First-principles data

Crystal	System	Theory	Remark	Electron affinity [eV]
InSbTe3	2D slab	r2SCAN meta-GGA	doubtful	4.5
silver gallium bromide AgGaBr4	2D slab	revTPSS	-	4.7
InTe	sheet	DFT-LDA	-	4.0
SnZnSSe	2D slab, in-plane uniaxial ε = +1%, ⊥ shortest lattice translation	PW91	doubtful	4.7